Calculated properties

YWO4 in Cmmm
functional: r2SCAN+U
crystallographic density D_x: 7.13 g/cc
energy relative to the most stable decomposition products: 74 meV per atom

ordered BaW0.5Mo0.5O4 in I-4
functional: r²SCAN
crystallographic density D_x: 5.62 g/cc
energy relative to the most stable decomposition products: 0 meV per atom
cohesive energy (E_coh): 6.18 eV/atom

AlSbO3 in R-3
functional: vdW-DF3-opt2
crystallographic density D_x: 4.61 g/cc
energy relative to the most stable decomposition products: 12 meV per atom

Ti5MoSb3 in P63/mcm
functional: r²SCAN
crystallographic density D_x: 7.17 g/cc
energy relative to the most stable decomposition products: 111 meV per atom
cohesive energy (E_coh): 4.47 eV/atom
DOS(E_F): 0.75 per eV per atom

Ca3Ni2V(P2O7)3 in P-1
functional: r2SCAN+U
crystallographic density D_x: 3.57 g/cc
energy relative to the most stable decomposition products: 11 meV per atom

Gd2Y3Sc27O48 in R-3
functional: r²SCAN
crystallographic density D_x: 4.29 g/cc
energy relative to the most stable decomposition products: 27 meV per atom
cohesive energy (E_coh): 7.14 eV/atom

RbTa7Mo2N10 in P-6m2
functional: GGA-PBEsol
crystallographic density D_x: 12.75 g/cc
energy relative to the most stable decomposition products: 43 meV per atom
DOS(E_F): 0.07 per eV per atom

Mg9W12(OH)2S24Br16 in C2
functional: r²SCAN
crystallographic density D_x: 5.16 g/cc
energy relative to the most stable decomposition products: 12 meV per atom
cohesive energy (E_coh): 4.56 eV/atom